BiSb5Se3Te6 (P1), cadmium-for-antimony substitution (site 5 of 5), 1 in every 10 substituted
functional: DFT (LDA)
energy of substitution: 0.03 eV

WMo3Ge4Si4 (P4mm), Bi substituting for Si (next to 3 Ge, 3 Mo, 2 Si and 2 W), 1 in 8
functional: DFT-PBE
energy of substitution: 3.33 eV

BaCu2As2 (I4/mmm), Co substituting for Cu, 1 in 10
functional: PET-OMat-S (machine-learned potential)
energy of substitution: -0.10 eV

VTiSi2 (Cmmm), hafnium-for-vanadium substitution, 1 in every 8 substituted
functional: DFT-PBEsol
energy of substitution: -0.01 eV

AlBN2 (P-4m2), zinc-for-aluminum substitution, 1 in every 8 substituted
functional: DFT (r2SCAN)
remark: doubtful: it includes the strain energy of another functional's geometry
energy of substitution: 4.12 eV

B2 NiAl (Pm-3m), Ga substituting for Al, 1 in 16
functional: DFT (r2SCAN)
remark: doubtful: it includes the strain energy of another functional's geometry
energy of substitution: 0.64 eV

Zr6FeTe2 (P31m), Se substituting for Te, 1 in 6
functional: DFT (r2SCAN)
energy of substitution: -0.58 eV

Y3AlN4 (R-3m), germanium-for-nitrogen substitution (next to 6 Y), 1 in every 16 substituted
functional: MACE-MPA-0+D3(BJ) (machine-learned potential)
energy of substitution: 5.86 eV

WSeTe (P-6m2), arsenic-for-selenium substitution, 1 in every 8 substituted
functional: MACE-MPA-0 (machine-learned potential)
remark: doubtful: it includes the strain energy of another functional's geometry
energy of substitution: 1.26 eV

In3NPAs (P3m1), sulfur-for-nitrogen substitution, 1 in every 4 substituted
functional: rSCAN
remark: doubtful: it includes the strain energy of another functional's geometry
energy of substitution: -2.63 eV

SrHBr (P4/nmm), tellurium-for-bromine substitution, 1 in every 16 substituted
functional: r²SCAN+rVV10
energy of substitution: 3.31 eV

ordered Sn0.25Si0.75 (R3m), antimony-for-silicon substitution (next to 3 Si and 1 Sn), 1 in every 21 substituted
functional: DFT-PBEsol
energy of substitution: 0.45 eV

Nb2CN (Pm), tungsten-for-niobium substitution (site 5 of 8), 1 in every 16 substituted
functional: DFT-PBEsol
remark: doubtful: the cells may differ in a second way, such as a distortion that only some of them made, so their differences needn't come from the stated change
energy of substitution: 1.75 eV

ScGe2NbO8 (I-4), antimony-for-germanium substitution (site 1 of 2), 1 in every 4 substituted
functional: DFT (LDA)
remark: doubtful: it includes the strain energy of another functional's geometry
energy of substitution: 2.12 eV

Cs2SiSe4 (P-1), gallium-for-silicon substitution, 1 in every 4 substituted
functional: MS2
remark: doubtful: it includes the strain energy of another functional's geometry
energy of substitution: 1.11 eV

ZrTaN2 (P-6m2), Ti substituting for Zr, 1 in 9
functional: PET-MAD-S 1.6 (machine-learned potential)
energy of substitution: 0.13 eV